First-principles data

AlN (aluminium nitride) (P63mc, no. 186), Cr replacing Al at a screw-type threading dislocation with a c-type Burgers vector, Burgers vector [0001], line along [0001], lowest core structure found, one defect per 10.0 Å of line by dielectric-dependent r2SCAN hybrid on r2SCAN geometries (remark: the same calculation in r2SCAN missed its lab check in Si) => E_b to the dislocation (E_b > 0 attractive), E_F at midgap, q_core = -1, q_bulk = 0 2.22 eV
amorphous InGaZnO4 surface with 6.9 OH groups per nm², band of the O-H stretch of weakly hydrogen-bonded OH bonded to Ga and In (one mode per cell) at the reacting site after the step O-H* + SiH3(NiPr2) → O-SiH3* + HNiPr2, 1.2 nm² cell by DFT (PBEsol) (remark: such values missed their lab check in r2SCAN+rVV10; one small patch, and a learned potential made the glass; the product may have lower forms) => harmonic frequency ω 3514 cm-1
Rh on Pt's site beside a vacancy of Se in free-standing monolayer 1T-PtSe2 by dielectric-dependent range-separated hybrid r2SCAN => most stable charge state for E_F at midgap 0.00 e, highest stable charge state 1 e, most negative stable charge state -1 e
the aqueous reaction SiH2(NH2)2 + H2O2 → SiH(OH)(NH2)2 + H2O, undissociated molecules at 1 mol/L in pure water, no explicit solvent by PBE0-D3(BJ)/SMD//B3LYP-D4 (remark: checked against only a few measurements) => ΔG at 25 °C -439.6 kJ/mol
interstitially incorporated Bi in amorphous WSi2, relaxed from the largest voids, mean over sites by DFT (r2SCAN) (remark: this method missed its lab check; a learned potential made the glass; other atoms move most in some hops; a lower path may be missing; single hops understate the barrier to diffusion) => E_m of the easiest single hop 1.42 eV, insertion energy at the transition state of the easiest hop, with respect to bulk Bi 4.03 eV
Si2CN4 (silicon carbodiimide nitride) (Aea2, no. 41), Ta dopant on a Si site, with the pure elements as reservoirs by rev-vdW-DF2 with HSE06 band edges (remark: not checked against measurements) => defect formation energy E^f for a mid-gap Fermi level 2.14 eV, stable charge state q at midgap E_F 1 e
Ge-substituted α-Ga2O3 (R-3c) ([Ge] = 2.6×10²¹ cm⁻³, 6.25% of Ga sites), periodic array of neutral dopants, at the undoped r2SCAN lattice, no spin-orbit coupling by HSE06 on r2SCAN geometries (remark: not checked against measurements) => band velocity at E_F normalised to the undoped value after correction for band folding by the dopant array 1.05, Bloch character of the unfolded band at the Fermi energy 85 %, Ge character of the band at the Fermi surface 14 %, projected weight of the undoped band on the atom to be replaced, at the Fermi surface 3.2 %
gas-phase oxidative addition IrCp(CO) + GeH4 → IrH(GeH3)Cp(CO) by CCSD(T)//ωB97X-D3(BJ) (remark: the same calculation in ωB97M-V missed its lab check on transition metals' reaction enthalpies; strong spin-orbit coupling is left out) => Δ_rH(298 K) -307.6 kJ/mol
gaseous Ir(MeCp), name: (methylcyclopentadienyl)iridium by binary-encounter-Bethe (BEB) theory on G0W0 levels//ωB97X-D3(BJ) (remark: not checked against measurements) => electron-impact ionization rate constant (Maxwellian EEDF, T_e = 2 eV) 2.6e-15 m³/s, electron-impact ionization rate constant (Maxwellian EEDF, T_e = 3 eV) 1.3e-14 m³/s, electron-impact ionization rate constant (Maxwellian EEDF, T_e = 5 eV) 5.4e-14 m³/s, electron-impact ionization rate constant (Maxwellian EEDF, T_e = 10 eV) 2.1e-13 m³/s
InP (indium monophosphide), complex formed by a P vacancy and a Sn dopant on an In site, charge 0, atom: In with 3 P at 2.59 to 2.71 Å and 1 In at 3.05 Å, 2.1 Å from the defect by r2SCAN ΔSCF (remark: such values missed their lab check, which had only other elements; one k-point can split like atoms by about 0.3 eV) => In 3d binding energy shift with respect to the pristine bulk -0.21 eV, initial-state component of the indium 3d XPS chemical shift, referenced to the defect-free host -0.01 eV, final-state contribution to the In 3d core-level shift relative to the perfect crystal -0.20 eV
V_O–2H complex near the interface of SiO2 on the polar GaN faces, 0.7 Å into the amorphous SiO2 from interface 1, the Ga face, (0001), of GaN against SiO2 by hybrid DFT (HSE06) (remark: one site in one model; not checked against measurements) => binding energy (positive if bound) relative to 2 separate atoms of interstitial H 3.9 Å into the amorphous SiO2 (Fermi level at mid-gap of GaN) -1.08 eV, binding energy (positive if bound) relative to 2 separate atoms of interstitial H 3.9 Å into the amorphous SiO2 (Fermi level at the CBM of GaN) 1.90 eV
formation of Rh(1,5-COD)* and cyclo[C(CHCH3)CHCHCHCH]* from Rh(cyclo[C(CHCH3)CHCHCHCH])(1,5-COD)* on Rh(211), cod: 1,5-cyclooctadiene by harmonic transition-state theory on optB88-vdW//rev-vdW-DF2 (remark: the same calculation in rev-vdW-DF2 missed its lab check on barriers; a bond is so stretched that an adsorbate may be little more than its pieces; an adsorbate's ring lies on the surface, and has nearly left its metal) => decadic logarithm of the forward rate coefficient in s⁻¹ at 200 °C 8.9, decadic logarithm of the forward rate coefficient in s⁻¹ at 300 °C 9.5, decadic logarithm of the forward rate coefficient in s⁻¹ at 400 °C 10.0
gaseous NiCp2, name: bis(cyclopentadienyl)nickel by G0W0@ωB97X-D3(BJ)//ωB97X-D3(BJ) (remark: not checked against measurements) => E_B of occupied level 1 (numbered from the HOMO, degenerate levels grouped) 6.9 eV, E_B of occupied level 2 (numbered from the HOMO, degenerate levels grouped) 8.7 eV, E_B of occupied level 3 (numbered from the HOMO, degenerate levels grouped) 8.8 eV, E_B of occupied level 4 (numbered from the HOMO, degenerate levels grouped) 9.0 eV, E_B of occupied level 5 (numbered from the HOMO, degenerate levels grouped) 9.2 eV, E_B of occupied level 6 (numbered from the HOMO, degenerate levels grouped) 9.5 eV
rutile TiO2 with 2 Ti replaced by Ga and 1 by Mo in a supercell of 16 formula units, lowest arrangement found, stress-free, space group Cm by r2SCAN+rVV10 (remark: not checked against measurements) => effective coordination number (ECN) of gallium 6, largest Ga displacement magnitude u_max from ideal positions 0.04 Å, average Mo bond length 1.900 Å, length of the shortest bond to any molybdenum atom 1.850 Å, effective coordination number (ECN) of molybdenum 5.7, largest Mo displacement magnitude u_max from ideal positions 0.11 Å
SiO2/4H-SiC structure with polar interfaces, C atom (bonded to 4 Si at 1.83 to 2.18 Å; 3.1 Å from the defect's centre; 1.3 Å into the 4H-SiC from the interface at the Si face (0001) of 4H-SiC) at a C vacancy (charge -2; 3.8 Å into the 4H-SiC from the interface at the Si face (0001) of 4H-SiC) in a stack by HSE06 ΔSCF (remark: atoms' shifts narrowly missed their lab check; one small model of the interface) => ΔBE(C 1s) vs. the interior average of defect-free 4H-SiC -1.28 eV
α-cristobalite SiO2(101) with 4.9 single Si-OH groups per nm², reaction O-AlMeCl* + OH → O-AlCl(OH)* + Me (ligand's substitution by a radical; following O-H* + AlMe2Cl → O-AlMeCl* + CH4; the grafted Al is bonded to one O and one OH of the surface), 1.63 nm² cell by transition-state theory on ωB97M-V//r2SCAN+rVV10 with a CCSD(T) cluster correction (remark: not checked against measurements; a barrierless path may exist; the saddle may be that of another motion; the surface has already gained unpaired spins) => log10(k/s⁻¹) from the adsorbed state at 100 °C 7.4, log10(k/s⁻¹) from the adsorbed state at 200 °C 8.2, log10(k/s⁻¹) from the adsorbed state at 300 °C 8.7, log10(k/s⁻¹) from the adsorbed state at 400 °C 9.0
monoclinic HfO2 (P21/c), C on O's site next to La on Hf's site, charge +2, spin 1/2, on the O site with 3 Hf at a mean 2.08 Å, about C1 symmetry, nucleus: Hf with 7 O at 2.04 to 2.26 Å and 1 C at 2.47 Å, 2.47 Å from the atom with the most spin by hybrid DFT (HSE06) => ∫(ρ↑ − ρ↓) dV over the atom's Voronoi cell 0.033 electrons, integrated d spin density inside the atomic PAW sphere 0.027 electrons
gas-phase reaction AlMeCl2(AsH3) → AlMeCl2 + AsH3 by a collision-limit estimate on ωB97M-V//PBE0-D3(BJ) (remark: not checked against measurements) => log10 of an upper bound on the high-pressure rate constant in s⁻¹ at 200 °C 12.5
Be-doped GaSb (F-43m, 5.5×10²⁰ cm⁻³, 3.12% of Ga sites substituted), periodic array of neutral dopants, at the undoped r2SCAN+rVV10 lattice, no spin-orbit coupling by TASK on r2SCAN geometries (remark: not checked against measurements) => hole–dopant scattering potential (rms matrix element × cell volume) for states 0.52 Å⁻¹ apart and 0.30 eV from the band edge 26 eV Å³
a-In-Zn-O (cation ratio In:Zn = 1:2), O atom (bonded to 3 In and 1 Zn at 1.99 to 2.32 Å), defect-free, quenched sample 5 by LAK on r2SCAN geometries (remark: such values missed their lab check; a learned potential made the glass; the sign means little, as η is near 1) => C_Q (e²qQ/h) of ¹⁷O -3.56 MHz
reaction 11/3 Ni2Al3(s) + Ni(acac)2(g) → 4/3 Al2O3(s) + 25/3 NiAl(s) + 13/2 C(s) + 7/2 CH4(g), acac: acetylacetonate by optB88-vdW//rev-vdW-DF2 (remark: this method missed its lab check, putting depositions too far uphill) => ZPE-uncorrected reaction energy (electronic energies only) -16.30 eV, ΔG_rxn (200 °C, each gas at 1 bar) -17.53 eV, ΔG_rxn (300 °C, each gas at 1 bar) -17.73 eV, ΔG_rxn (400 °C, each gas at 1 bar) -17.92 eV
a-In-Zn-O (cation ratio In:Zn = 5:1), O atom (bonded to 4 In; 3.04 Å from the defect) at an O vacancy holding two H (charge +2; as one H on metal and a hydroxyl; the missing O was bonded to 2 In and 1 Zn; nearest metals Zn at 1.8 Å, In at 2.2 Å, In at 2.5 Å, In at 3.4 Å and In at 3.4 Å) by DFT (r2SCAN) (remark: not checked against measurements; a learned potential made the glass; without the cell's charged background, about 0.2 eV higher per unit of positive charge; with the core hole its sign may differ) => initial-state ΔBE(O 1s) vs. the O mean in the defect-free film 0.70 eV, initial-state ΔBE(O 1s) vs. the same atom without the defect 0.14 eV
fluorinated bixbyite Y2O3(111), with 3.1 F per nm², reaction YH* + 2 F* → Y vacancy + YHF2(g) at a top Y atom (originally bonded to 3 O and 3 F), 1.94 nm² cell by r2SCAN+rVV10 (remark: not checked against measurements) => energy change on desorption of the etch product 8.66 eV
O-site F in amorphous In-Zn mixed oxide ([In]:[Zn] = 1:1), at an O site originally bonded to Zn at 1.93 Å, Zn at 1.95 Å, In at 2.05 Å, Zn at 2.18 Å by DFT (r2SCAN) (remark: a learned potential made the glass; not checked against measurements; one site in one model) => Fermi level, counted upwards from the conduction band minimum, at which the ion takes two electrons and parts into a neutral O vacancy and a distant ion (charge +1) 0.70 eV
gas-phase reaction CH3C(CH2)CH3 → CH3C(CH2)CH2 + H by a collision-limit estimate on r2SCAN-D4//PBE0-D3(BJ) with Lindemann falloff (remark: not checked against measurements) => log₁₀ k_ub (s⁻¹), upper bound at T = 300 °C and p(N2) = 100 Pa -14.4
V_O–F complex near the interface of SiO2 with Si(001), model 2, 0.8 Å into the Si from interface 1 by DFT (r2SCAN) (remark: one site in one model; the same calculation in HSE06 missed its lab check) => thermodynamic transition level ε(+1/-1) relative to the Si valence band maximum 0.46 eV
4H-SiC(11-20) passivated with hydrogen except at the sites involved, reaction CH3Cl(g) → CH3* + Cl* (dissociative adsorption; CH3 goes to the C atom and Cl to the Si atom) at two bonded surface atoms (bare Si and bare C), 1.07 nm² cell by rev-vdW-DF2//r2SCAN+rVV10 (remark: r2SCAN+rVV10 missed its lab check on barriers) => E_act (adsorbed reactants → TS) 0.68 eV, ΔE‡ relative to separated reactants 0.02 eV, reverse activation barrier E_a,r 3.42 eV
ordered GeSe0.25S0.75 (P-1, no. 2), interstitial Pt, an ordered alloy by hybrid DFT (HSE06) (remark: a lower state may be missing; spin-orbit coupling matters here, and is left out; less sure for a partly filled d or f shell; this method missed its lab check) => E(+2/0) - E_VBM 0.44 eV, E_CBM - E(+2/0) 1.20 eV
hydroxylated β-Ga2O3(010), with 5.8 terminal OH and 5.8 bridging OH per nm², O atom (in CH3O3S; bonded to S, and to Ga of the surface) of the adsorbed product of the step OH* + MeSO3H → O3SMe* + H2O, coverage 0.73 per nm² by r2SCAN ΔSCF on r2SCAN+rVV10 geometries (remark: its lab check passed, but had no case like this; the product may have lower forms) => O 1s binding energy (referenced to the vacuum level of the adsorbate-free surface, calibrated to one measured line) 537.33 eV, binding energy offset of the oxygen 1s photoemission peak from the substrate's own peak 1.59 eV, initial-state contribution to the O 1s core-level shift relative to the substrate peak 0.73 eV, O 1s final-state shift vs. the substrate line 0.86 eV
a-In–Ga–Zn–O with cation ratio In:Ga:Zn = 1:1:4, Zn atom (bonded to 4 O; 2.90 Å from the defect) at an O vacancy with one H 2.9 Å away (charge -1; as H on metal; the missing O was bonded to 4 Zn; the metals nearest to the vacant site are Zn at 1.1 Å, Zn at 1.6 Å, Zn at 2.2 Å, Zn at 3.2 Å and Zn at 3.3 Å) by LAK on r2SCAN geometries (remark: such values missed their lab check; a learned potential made the glass; metals trap two of the electrons, and in HSE06 such forms are almost never as stable as charge +1; includes a lasting rearrangement of the glass) => nuclear quadrupole coupling constant C_Q of ⁶⁷Zn 20.2 MHz
Hf(N(CH3)2)4(NH2) adsorbed on Hf/N-terminated HfN(100) by RPBE//rev-vdW-DF2 (remark: the same calculation in rev-vdW-DF2 missed its lab check) => formation energy taking Hf(s), CH4(g), NH3(g) and H2(g) as the reference states 6.27 eV
the reaction NH3* + Cl* → NH2* + HCl* on Si-terminated Mo5Si3(110) by optB88-vdW//rev-vdW-DF2 (remark: the same calculation in rev-vdW-DF2 missed its lab check) => activation energy relative to the separately adsorbed reactants 1.58 eV